First-principles data

Within SevenNet-0 (machine-learned potential), rhombohedral AuScF4 (#166) is found to have an elastic stiffness constant C11 of 92.95 GPa, an elastic stiffness constant C12 of 133.1 GPa, an elastic stiffness constant C13 of 85.37 GPa, an elastic stiffness constant C33 of 137.8 GPa and an elastic stiffness constant C44 of -299.5 GPa.

Within GGA-PBE, tetragonal Zr2SnHfO8 (#121) (in the Zr2SnGeO8 lattice) is found to have an elastic stiffness constant C11 of 440.8 GPa, an elastic stiffness constant C12 of 155.1 GPa, an elastic stiffness constant C13 of 98.20 GPa, an elastic stiffness constant C33 of 292.2 GPa and an elastic stiffness constant C44 of 30.44 GPa.

Within MACE-MPA-0 (machine-learned potential), trigonal ScAlBN3 (#156) is found to have an elastic stiffness constant C11 of 163.7 GPa, an elastic stiffness constant C12 of 255.9 GPa, an elastic stiffness constant C13 of 116.4 GPa, an elastic stiffness constant C33 of 403.7 GPa and an elastic stiffness constant C44 of -422.0 GPa.

trigonal SnZn3O4 (#156) was studied in MACE-MPA-0 (machine-learned potential), where its elastic stiffness constant C11 equals 139.1 GPa, its elastic stiffness constant C12 equals 74.84 GPa, its elastic stiffness constant C13 equals 49.90 GPa, its elastic stiffness constant C33 equals 152.2 GPa and its elastic stiffness constant C44 equals -27.10 GPa.

Within PET-OMat-S (machine-learned potential), cubic Nb3Sn (#221) (remark: doubtful: the cell is unstable against strain in DFT) is found to have an elastic stiffness constant C11 of 139.6 GPa, an elastic stiffness constant C12 of 149.8 GPa and an elastic stiffness constant C44 of 82.84 GPa.

cubic In2Pb (#225) was studied in PET-MAD-S 1.6 (machine-learned potential), where its elastic stiffness constant C11 equals 31.08 GPa, its elastic stiffness constant C12 equals 38.26 GPa and its elastic stiffness constant C44 equals -7.31 GPa.

tetragonal ZrNb4N5 (#139) was studied in PET-OMat-S (machine-learned potential), where its elastic stiffness constant C11 equals 452.6 GPa, its elastic stiffness constant C12 equals 287.0 GPa, its elastic stiffness constant C13 equals 126.7 GPa, its elastic stiffness constant C33 equals 488.0 GPa and its elastic stiffness constant C44 equals -32.29 GPa.

bcc Pb was studied in GGA-PBEsol (remark: doubtful: the cell is unstable against strain in DFT), where its elastic stiffness constant C11 equals 31.34 GPa, its elastic stiffness constant C12 equals 53.95 GPa and its elastic stiffness constant C44 equals 20.52 GPa.

hexagonal Pb2Bi (#191) was studied in PET-OMAD-S (machine-learned potential), where its elastic stiffness constant C11 equals 55.42 GPa, its elastic stiffness constant C12 equals 59.52 GPa, its elastic stiffness constant C13 equals 32.64 GPa, its elastic stiffness constant C33 equals 75.35 GPa and its elastic stiffness constant C44 equals -4.79 GPa.

Ag2MnSi (Fm-3m) was studied in PET-OMat-S (machine-learned potential) (remark: doubtful: the cell is unstable against strain in DFT), where its elastic stiffness constant C11 equals 78.41 GPa, its elastic stiffness constant C12 equals 103.5 GPa and its elastic stiffness constant C44 equals 40.93 GPa.

Within PET-OMat-S (machine-learned potential), pyrite-type PdS2 (remark: doubtful: the cell is unstable against strain in DFT) is found to have an elastic stiffness constant C11 of 89.18 GPa, an elastic stiffness constant C12 of 90.55 GPa and an elastic stiffness constant C44 of 26.77 GPa.

Within SevenNet-0+D3(BJ) (machine-learned potential), tetragonal ZnSnO2 (#99) (remark: doubtful: the cell is unstable against strain in DFT) is found to have an elastic stiffness constant C11 of 82.10 GPa, an elastic stiffness constant C12 of 61.21 GPa, an elastic stiffness constant C13 of 8.38 GPa, an elastic stiffness constant C33 of 34.28 GPa and an elastic stiffness constant C44 of -3.62 GPa.